Compound, Symmetry, Case, Theory, Remark, Result
amorphous InGaZnO4 of low density (5.24 g/cm³), -, "O atom (bonded to 1 In, 1 Ga and 1 Zn; 3.26 Å from the defect) at an O vacancy (charge +2; the missing O was bonded to 1 In, 1 Ga and 1 Zn; nearest metals Ga at 2.1 Å, In at 2.4 Å, Zn at 2.4 Å, Zn at 2.8 Å and In at 3.2 Å)", LAK on r²SCAN geometries, such values missed their lab check; a learned potential made the glass, ¹⁷O C_Q 2.65 MHz
α-quartz SiO2, P3221, "interstitial K, net spin 1 μB at charge 0 and 0 μB at charge -1, in a metastable form at charge 0", HSE06, one charge is never the lowest (negative U), (0/−) charge transition level above the VBM 5.40 eV; (0/−) charge transition level below the CBM 2.42 eV